Computed values

| Crystal | Symmetry | Functional | Result |
|---|---|---|---|
| CoGeNi3Si3 | Pm, #6 | PBE | volume 12.5 Å³ per atom |
| InN3ScY | P3m1, #156 | PET-OMat-S (machine-learned potential) | elastic constant C44 75.20 GPa; Poisson's ratio (Hill average) 0.262; longitudinal speed of sound in a polycrystal 6.797 km/s; transverse speed of sound in a polycrystal 3.858 km/s; elastic Debye temperature 542.0 K |